Simulation summary

aqueous reaction Si(NH2)2F-NHSiH3 + H2F3⁻ (Si–N scission, SiN_x cluster model), with 3 extra explicit water molecules and 1 M etchant, via an associative route by ωB97M-V/SMD//B3LYP-D4 (remark: this method missed its lab check) → Gibbs energy of the third intermediate relative to the separated reactants (adduct, 25 °C) -48.1 kJ/mol, Gibbs energy of the fourth transition state relative to the separated reactants (2 H transfers, 25 °C) -37.1 kJ/mol, Gibbs energy of the fourth intermediate relative to the separated reactants (adduct, 25 °C) -66.8 kJ/mol, Gibbs energy of the fifth transition state relative to the separated reactants (2 H transfers, 25 °C) -34.7 kJ/mol, Gibbs energy of the fifth intermediate relative to the separated reactants (adduct, 25 °C) -81.5 kJ/mol, Gibbs energy of the sixth transition state relative to the separated reactants (Si-N breaks, 25 °C) -38.8 kJ/mol
the aqueous cleavage of the Si-Cl bond of SiCl3-Cl by water (helped by HF), 3 further explicit waters, etchant at 1 mol/L, associative path by DLPNO-CCSD(T)/CBS//B3LYP-D4 plus ωB97M-V/SMD solvation (remark: this method missed its lab check) → Gibbs energy of the third intermediate relative to the separated reactants (adduct, 25 °C) 30.9 kJ/mol, Gibbs energy of the fourth transition state relative to the separated reactants (Si-Cl breaks, 25 °C) 38.4 kJ/mol, Gibbs energy of the product complex relative to the separated reactants (25 °C) -13.6 kJ/mol
wet-etch step in which aqueous HF2⁻ breaks the Ta-O bond of the Ta2O5 cluster model TaO(OH)2-OTaO(OH)2, 3 added explicit waters, c(etchant) = 1 mol/L, via initial addition of the new group to the metal by ωB97M-V/SMD//B3LYP-D4 (remark: this method missed its lab check; includes the metal's uptake of water; the metal may hold too few waters; forms with a further bridge, which can be much lower, were left out) → Gibbs energy of the third intermediate relative to the separated reactants (with the bond whole and a new group other than water on the metal, 25 °C) -136.5 kJ/mol, Gibbs energy of the product complex relative to the separated reactants (25 °C) -104.0 kJ/mol
aqueous-phase Si–N bond scission via acidic hydrolysis with H3O⁺ at the Si(NH2)2-NH site of a Si(NH2)2NH(SiH2NH)2 ring cluster representing silicon nitride, with 3 extra explicit water molecules and 1 M etchant, via an associative route by PBE0-D3(BJ)/SMD//B3LYP-D4 (remark: this method missed its lab check) → Gibbs energy of the third intermediate relative to the separated reactants (adduct, 25 °C) -59.1 kJ/mol, Gibbs energy of the fourth intermediate relative to the separated reactants (adduct, 25 °C) 0.6 kJ/mol, Gibbs energy of the fifth intermediate relative to the separated reactants (adduct, 25 °C) -16.0 kJ/mol, Gibbs energy of the sixth transition state relative to the separated reactants (Si-N breaks, 25 °C) -9.7 kJ/mol, Gibbs energy of the product complex relative to the separated reactants (25 °C) -108.6 kJ/mol
aqueous reaction of H3PO4 with Si(NH2)3–N(SiH3)2 (a molecular model of silicon nitride) to cleave the Si–N linkage, with 3 extra explicit water molecules and 1 M etchant, via an associative route by r²SCAN-D4/SMD//B3LYP-D4 (remark: this method missed its lab check) → Gibbs energy of the third intermediate relative to the separated reactants (adduct, 25 °C) -38.2 kJ/mol, Gibbs energy of the fourth transition state relative to the separated reactants (Si-O forms and H transfer, 25 °C) -18.5 kJ/mol, Gibbs energy of the fourth intermediate relative to the separated reactants (adduct, 25 °C) -105.0 kJ/mol, Gibbs energy of the fifth transition state relative to the separated reactants (2 H transfers, 25 °C) -45.3 kJ/mol, Gibbs energy of the fifth intermediate relative to the separated reactants (adduct, 25 °C) -53.0 kJ/mol, Gibbs energy of the sixth transition state relative to the separated reactants (Si-N breaks, 25 °C) -46.3 kJ/mol
the aqueous oxidation of the Ge-Si bond of Ge(OH)3-SiH3 (a cluster model of SiGe) by H2O2, 3 further explicit waters, etchant at 1 mol/L, multistep oxidation by ωB97M-V/SMD//B3LYP-D4 (remark: this method missed its lab check) → Gibbs energy of the third intermediate relative to the separated reactants (with the bond broken and nothing in its place, 25 °C) 15.5 kJ/mol, Gibbs energy of the fourth intermediate relative to the separated reactants (with the bond broken and nothing in its place, 25 °C) -26.5 kJ/mol, Gibbs energy of the fifth transition state relative to the separated reactants (Ge-O forms, O-O breaks and H transfer, 25 °C) 70.8 kJ/mol, Gibbs energy of the product complex relative to the separated reactants (25 °C) -426.5 kJ/mol
aqueous reaction of water with SiF3-N(SiH3)2 (a model cluster for silicon nitride) that breaks the Si–N bond with the help of H2PO4⁻, with 3 extra explicit water molecules and 1 M etchant, via an associative route by PBE0-D3(BJ)/SMD//B3LYP-D4 (remark: this method missed its lab check) → Gibbs energy of the third intermediate relative to the separated reactants (adduct, 25 °C) -10.0 kJ/mol, Gibbs energy of the fourth transition state relative to the separated reactants (H transfer, 25 °C) 17.0 kJ/mol, Gibbs energy of the fourth intermediate relative to the separated reactants (adduct, 25 °C) 9.3 kJ/mol, Gibbs energy of the product complex relative to the separated reactants (25 °C) -28.5 kJ/mol
aqueous reaction of H3PO4 with Si(NH2)3–NHSiH3 (a molecular model of silicon nitride) to cleave the Si–N linkage, with 3 extra explicit water molecules and 1 M etchant, via an associative route by ωB97M-V/SMD//B3LYP-D4 (remark: this method missed its lab check) → Gibbs energy of the third intermediate relative to the separated reactants (adduct, 25 °C) -27.1 kJ/mol, Gibbs energy of the fourth transition state relative to the separated reactants (2 H transfers, 25 °C) -13.7 kJ/mol, Gibbs energy of the fourth intermediate relative to the separated reactants (adduct, 25 °C) -46.8 kJ/mol, Gibbs energy of the fifth transition state relative to the separated reactants (Si-N breaks, 25 °C) -25.9 kJ/mol, Gibbs energy of the product complex relative to the separated reactants (25 °C) -94.6 kJ/mol
two-HF pathway for Si–N cleavage of the silicon nitride model cluster Si(NH2)3-N(SiH3)2 in water, with 3 extra water molecules treated explicitly, 1 mol L⁻¹ preassembled etchant, via an associative pathway by LC-ωPBE-D3(BJ)/SMD//B3LYP-D4 (remark: this method missed its lab check) → Gibbs energy of the third intermediate relative to the separated reactants (adduct, 25 °C) -99.0 kJ/mol, Gibbs energy of the fourth transition state relative to the separated reactants (2 H transfers, 25 °C) -23.4 kJ/mol, Gibbs energy of the fourth intermediate relative to the separated reactants (adduct, 25 °C) -33.2 kJ/mol, Gibbs energy of the fifth transition state relative to the separated reactants (Si-N breaks, 25 °C) -23.8 kJ/mol, Gibbs energy of the product complex relative to the separated reactants (25 °C) -107.3 kJ/mol
cleavage of the Si–O bond by HF in water for the Si(OSiH3)F2-OSiH3 cluster model of SiO2, with 6 extra explicit water molecules and 1 M etchant, via an associative route by ωB97M-V/C-PCM//B3LYP-D4 (remark: this method missed its lab check) → Gibbs energy of the third intermediate relative to the separated reactants (adduct, 25 °C) 37.3 kJ/mol, Gibbs energy of the fourth transition state relative to the separated reactants (Si-O breaks, 25 °C) 49.1 kJ/mol, Gibbs energy of the product complex relative to the separated reactants (25 °C) 38.9 kJ/mol
Zr(OH)3-OZr(OH)3 + 2 HF reaction (aqueous, Zr-O cleavage, ZrO2 cluster model), 3 additional explicit water molecules, 1 M preassociated etchant, incoming ligand binds to the metal first by ωB97M-V/C-PCM//B3LYP-D4 (remark: this method missed its lab check; includes the metal's uptake of water; the metal may hold too few waters; forms with a further bridge, which can be much lower, were left out) → Gibbs energy of the third intermediate relative to the separated reactants (with the bond whole and a new group other than water on the metal, 25 °C) -172.8 kJ/mol, Gibbs energy of the fourth transition state relative to the separated reactants (Zr-O breaks, 25 °C) -165.4 kJ/mol, Gibbs energy of the product complex relative to the separated reactants (25 °C) -163.6 kJ/mol
wet-etch step in which aqueous H2PO4⁻ breaks the Zr-O bond of the ZrO2 cluster model Zr(OH)3-OZr(OH)3, 3 added explicit waters, c(etchant) = 1 mol/L, via initial addition of the new group to the metal by LC-ωPBE-D3(BJ)/SMD//B3LYP-D4 (remark: this method missed its lab check; includes the metal's uptake of water; the metal may hold too few waters; forms with a further bridge, which can be much lower, were left out) → Gibbs energy of the third intermediate relative to the separated reactants (with the bond whole and a new group other than water on the metal, 25 °C) -130.3 kJ/mol, Gibbs energy of the fourth transition state relative to the separated reactants (Zr-O breaks, 25 °C) -78.1 kJ/mol, Gibbs energy of the product complex relative to the separated reactants (25 °C) -83.1 kJ/mol
aqueous cleavage of the Si-N bond of SiF2-NH in the ring SiF2NH(SiH2NH)2 (a cluster model of silicon nitride) by F⁻, with 3 extra explicit water molecules and 1 M etchant, via an associative route by LC-ωPBE-D3(BJ)/SMD//B3LYP-D4 (remark: this method missed its lab check) → Gibbs energy of the third intermediate relative to the separated reactants (adduct, 25 °C) 7.6 kJ/mol, Gibbs energy of the fourth transition state relative to the separated reactants (Si-N breaks, 25 °C) 14.9 kJ/mol, Gibbs energy of the product complex relative to the separated reactants (25 °C) -33.4 kJ/mol
the aqueous cleavage of the Ge-O bond of GeCl(OH)2-OGeH3 (a cluster model of GeO2) by F⁻, 3 further explicit waters, etchant at 1 mol/L, associative path by r²SCAN-D4/SMD//B3LYP-D4 (remark: this method missed its lab check) → Gibbs energy of the third intermediate relative to the separated reactants (adduct, 25 °C) 10.6 kJ/mol, Gibbs energy of the fourth transition state relative to the separated reactants (Ge-O breaks, 25 °C) 22.6 kJ/mol, Gibbs energy of the product complex relative to the separated reactants (25 °C) -13.7 kJ/mol
the aqueous cleavage of the Si-O bond of SiF3-OAs(OH)2 (a cluster model of arsenic-doped oxide) by HF2⁻, 3 further explicit waters, etchant at 1 mol/L, associative path by LC-ωPBE-D3(BJ)/SMD//B3LYP-D4 (remark: this method missed its lab check) → Gibbs energy of the third intermediate relative to the separated reactants (adduct, 25 °C) -18.2 kJ/mol, Gibbs energy of the fourth transition state relative to the separated reactants (Si-F forms and H transfer, 25 °C) 7.2 kJ/mol, Gibbs energy of the fourth intermediate relative to the separated reactants (adduct, 25 °C) -20.5 kJ/mol, Gibbs energy of the fifth intermediate relative to the separated reactants (adduct, 25 °C) -39.7 kJ/mol, Gibbs energy of the sixth transition state relative to the separated reactants (Si-O breaks, 25 °C) -15.5 kJ/mol, Gibbs energy of the product complex relative to the separated reactants (25 °C) -45.4 kJ/mol
the aqueous cleavage of the Ge-Si bond of Ge(OH)2F-SiH3 (a cluster model of SiGe) by HF2⁻, 3 further explicit waters, etchant at 1 mol/L, associative path by r²SCAN-D4/SMD//B3LYP-D4 (remark: this method missed its lab check) → Gibbs energy of the third intermediate relative to the separated reactants (with the bond broken and a new group on the center, 25 °C) 123.0 kJ/mol, Gibbs energy of the fourth transition state relative to the separated reactants (2 H transfers, 25 °C) 121.1 kJ/mol, Gibbs energy of the product complex relative to the separated reactants (25 °C) -30.4 kJ/mol
Si-O bond breaking by H2O in the water-solvated Si(OH)F2-OSi(OH)3 cluster model of SiO2, pure water, 3 explicit water molecules added, via the associative pathway by ωB97M-V/C-PCM//B3LYP-D4 (remark: this method missed its lab check) → Gibbs energy of the third intermediate relative to the separated reactants (adduct, 25 °C) 31.4 kJ/mol, Gibbs energy of the fourth transition state relative to the separated reactants (Si-O breaks, 25 °C) 34.7 kJ/mol, Gibbs energy of the product complex relative to the separated reactants (25 °C) 14.3 kJ/mol
H3O⁺-assisted cleavage of the Si–N bond of Si(NH2)F2-NHSiH3 (a Si3N4 model cluster) by HF in water, with 3 extra water molecules treated explicitly, 1 mol L⁻¹ preassembled etchant, via an associative pathway by ωB97M-V/SMD//B3LYP-D4 (remark: this method missed its lab check) → Gibbs energy of the third intermediate relative to the separated reactants (adduct, 25 °C) -49.7 kJ/mol, Gibbs energy of the fourth transition state relative to the separated reactants (Si-F forms and 2 H transfers, 25 °C) -30.2 kJ/mol, Gibbs energy of the fourth intermediate relative to the separated reactants (adduct, 25 °C) -98.1 kJ/mol, Gibbs energy of the fifth transition state relative to the separated reactants (Si-N breaks, 25 °C) -54.2 kJ/mol, Gibbs energy of the product complex relative to the separated reactants (25 °C) -110.4 kJ/mol
Si–N bond cleavage in the silicon oxynitride cluster model Si(OSiH3)2(NH2)-NHSiH3 by F⁻ in aqueous solution, with 3 extra explicit water molecules and 1 M etchant, via an associative route by ωB97M-V/C-PCM//B3LYP-D4 (remark: this method missed its lab check) → Gibbs energy of the third intermediate relative to the separated reactants (adduct, 25 °C) 26.0 kJ/mol, Gibbs energy of the fourth intermediate relative to the separated reactants (adduct, 25 °C) 50.6 kJ/mol, Gibbs energy of the fifth intermediate relative to the separated reactants (adduct, 25 °C) 68.1 kJ/mol, Gibbs energy of the sixth transition state relative to the separated reactants (Si-N breaks, 25 °C) 66.9 kJ/mol, Gibbs energy of the product complex relative to the separated reactants (25 °C) 12.6 kJ/mol
Si-N bond breaking by H2O in the water-solvated Si(NH2)3-NHSi(CH3)3 cluster model of SiCN, pure water, 3 explicit water molecules added, via the associative pathway by r²SCAN-D4/SMD//B3LYP-D4 (remark: this method missed its lab check) → Gibbs energy of the third intermediate relative to the separated reactants (adduct, 25 °C) -3.4 kJ/mol, Gibbs energy of the fourth transition state relative to the separated reactants (Si-N breaks, 25 °C) 4.4 kJ/mol, Gibbs energy of the product complex relative to the separated reactants (25 °C) -54.2 kJ/mol
the aqueous cleavage of the Si-N bond of SiH(NH2)2-NHSiH3 (a cluster model of hydrogen-rich nitride or polysilazane) by water (helped by H3PO4), 3 further explicit waters, etchant at 1 mol/L, associative path by ωB97M-V/SMD//B3LYP-D4 (remark: this method missed its lab check) → Gibbs energy of the third intermediate relative to the separated reactants (adduct, 25 °C) -35.2 kJ/mol, Gibbs energy of the fourth intermediate relative to the separated reactants (adduct, 25 °C) -49.2 kJ/mol, Gibbs energy of the fifth transition state relative to the separated reactants (Si-O breaks, 25 °C) -31.0 kJ/mol, Gibbs energy of the fifth intermediate relative to the separated reactants (adduct, 25 °C) -59.8 kJ/mol, Gibbs energy of the sixth intermediate relative to the separated reactants (adduct, 25 °C) -15.4 kJ/mol, Gibbs energy of the seventh intermediate relative to the separated reactants (adduct, 25 °C) -41.3 kJ/mol
ethylenediamine-mediated hydrolysis of the Si–O linkage in the SiO2 model compound SiF3-OSi(OH)3 under aqueous conditions, with 3 extra explicit water molecules and 1 M etchant, via an associative route by ωB97M-V/SMD//B3LYP-D4 (remark: this method missed its lab check) → Gibbs energy of the third intermediate relative to the separated reactants (adduct, 25 °C) -58.8 kJ/mol, Gibbs energy of the fourth transition state relative to the separated reactants (Si-O breaks and H transfer, 25 °C) -26.6 kJ/mol, Gibbs energy of the product complex relative to the separated reactants (25 °C) -52.0 kJ/mol
aqueous reaction Si(NH2)(OH)2-NHSiH3 + OH⁻ (Si–N scission, SiN_x cluster model), with 3 extra explicit water molecules and 1 M etchant, via an associative route by DLPNO-CCSD(T)/CBS//B3LYP-D4 plus ωB97M-V/SMD solvation (remark: this method missed its lab check) → Gibbs energy of the third intermediate relative to the separated reactants (adduct, 25 °C) -3.3 kJ/mol, Gibbs energy of the fourth intermediate relative to the separated reactants (adduct, 25 °C) 44.3 kJ/mol, Gibbs energy of the product complex relative to the separated reactants (25 °C) -29.8 kJ/mol
aqueous cleavage of the Si-O bond of Si(OH)2F-OSi(OH)3 (a cluster model of SiO2) by water (helped by NH4⁺), with 3 extra explicit water molecules and 1 M etchant, via an associative route by r²SCAN-D4/SMD//B3LYP-D4 (remark: this method missed its lab check) → Gibbs energy of the third intermediate relative to the separated reactants (adduct, 25 °C) 50.0 kJ/mol, Gibbs energy of the product complex relative to the separated reactants (25 °C) 20.9 kJ/mol
attack of H2O2 on the oxidized titanium nitride surface model Ti(OH)3-NH2 in water that cleaves Ti–N and leaves O–O intact, 3 added explicit waters, c(etchant) = 1 mol/L, via initial addition of the new group to the metal by ωB97M-V/C-PCM//B3LYP-D4 (remark: this method missed its lab check; includes the metal's uptake of water; the metal may hold too few waters) → Gibbs energy of the third intermediate relative to the separated reactants (with the bond whole and a new group other than water on the metal, 25 °C) -61.8 kJ/mol, Gibbs energy of the fourth transition state relative to the separated reactants (Ti-N breaks, 25 °C) -10.5 kJ/mol, Gibbs energy of the product complex relative to the separated reactants (25 °C) -56.2 kJ/mol
aqueous reaction of HF with Si(NH2)F2–NHSiH3 (a molecular model of silicon nitride) to cleave the Si–N linkage, with 3 extra explicit water molecules and 1 M etchant, via an associative route by PBE0-D3(BJ)/SMD//B3LYP-D4 (remark: this method missed its lab check) → Gibbs energy of the third intermediate relative to the separated reactants (adduct, 25 °C) -71.8 kJ/mol, Gibbs energy of the fourth transition state relative to the separated reactants (Si-N breaks, 25 °C) -42.4 kJ/mol, Gibbs energy of the product complex relative to the separated reactants (25 °C) -70.1 kJ/mol
Al–O cleavage reaction Al(OH)2(H2O)–OSi(OH)3 + H2O2 in water (aluminum silicate cluster model, O–O bond unbroken), 3 added explicit waters, c(etchant) = 1 mol/L, via initial addition of the new group to the metal by ωB97M-V/C-PCM//B3LYP-D4 (remark: this method missed its lab check; includes the metal's uptake of water; the metal may hold too few waters; forms with a further bridge, which can be much lower, were left out) → Gibbs energy of the third intermediate relative to the separated reactants (with the bond whole and a new group other than water on the metal, 25 °C) 25.4 kJ/mol, Gibbs energy of the fourth transition state relative to the separated reactants (Al-O breaks, 25 °C) 45.2 kJ/mol, Gibbs energy of the product complex relative to the separated reactants (25 °C) 19.5 kJ/mol
wet-etch step in which aqueous HF2⁻ breaks the Ti-O bond of the TiO2 cluster model TiF3-OTi(OH)3, 3 added explicit waters, c(etchant) = 1 mol/L, via initial addition of the new group to the metal by ωB97M-V/C-PCM//B3LYP-D4 (remark: this method missed its lab check; includes the metal's uptake of water; the metal may hold too few waters; forms with a further bridge, which can be much lower, were left out) → Gibbs energy of the third intermediate relative to the separated reactants (with the bond whole and a new group other than water on the metal, 25 °C) -91.0 kJ/mol, Gibbs energy of the fourth transition state relative to the separated reactants (Ti-O breaks, 25 °C) -45.3 kJ/mol, Gibbs energy of the product complex relative to the separated reactants (25 °C) -85.5 kJ/mol
aqueous reaction of HF with Si(NH2)3–N(SiH3)2 (a molecular model of silicon nitride) to cleave the Si–N linkage, with 3 extra explicit water molecules and 1 M etchant, via an associative route by PBE0-D3(BJ)/SMD//B3LYP-D4 (remark: this method missed its lab check) → Gibbs energy of the third intermediate relative to the separated reactants (adduct, 25 °C) -46.1 kJ/mol, Gibbs energy of the fourth transition state relative to the separated reactants (2 H transfers, 25 °C) 18.0 kJ/mol, Gibbs energy of the fourth intermediate relative to the separated reactants (adduct, 25 °C) 16.7 kJ/mol, Gibbs energy of the product complex relative to the separated reactants (25 °C) -72.1 kJ/mol
Si-N bond breaking by acid hydrolysis (H3O⁺ in water, Si3N4 cluster model Si(NH2)2(OH)-N(SiH3)2), with 3 extra explicit water molecules and 1 M etchant, via an associative route by ωB97M-V/C-PCM//B3LYP-D4 (remark: this method missed its lab check) → Gibbs energy of the third intermediate relative to the separated reactants (adduct, 25 °C) -34.9 kJ/mol, Gibbs energy of the fourth transition state relative to the separated reactants (3 H transfers, 25 °C) 19.2 kJ/mol, Gibbs energy of the fourth intermediate relative to the separated reactants (adduct, 25 °C) -49.3 kJ/mol, Gibbs energy of the fifth transition state relative to the separated reactants (Si-N breaks, 25 °C) -38.3 kJ/mol, Gibbs energy of the product complex relative to the separated reactants (25 °C) -98.4 kJ/mol
Si-N bond breaking by acid hydrolysis (H3O⁺ in water, Si3N4 cluster model Si(NH2)2(OH)-NHSiH3), with 3 extra explicit water molecules and 1 M etchant, via an associative route by PBE0-D3(BJ)/SMD//B3LYP-D4 (remark: this method missed its lab check) → Gibbs energy of the third intermediate relative to the separated reactants (adduct, 25 °C) -23.7 kJ/mol, Gibbs energy of the fourth transition state relative to the separated reactants (2 H transfers, 25 °C) -13.5 kJ/mol, Gibbs energy of the fourth intermediate relative to the separated reactants (adduct, 25 °C) -69.6 kJ/mol, Gibbs energy of the fifth transition state relative to the separated reactants (Si-N breaks, 25 °C) -45.2 kJ/mol, Gibbs energy of the product complex relative to the separated reactants (25 °C) -102.0 kJ/mol
wet-etch step in which aqueous HF2⁻ breaks the Si-O bond of the SiO2 cluster model Si(OH)F2-OSiH3, with 2 extra explicit water molecules and 1 M etchant, via an associative route by LC-ωPBE-D3(BJ)/SMD//B3LYP-D4 (remark: this method missed its lab check) → Gibbs energy of the third intermediate relative to the separated reactants (adduct, 25 °C) 4.1 kJ/mol, Gibbs energy of the fourth transition state relative to the separated reactants (Si-O breaks, 25 °C) 11.3 kJ/mol, Gibbs energy of the product complex relative to the separated reactants (25 °C) -9.6 kJ/mol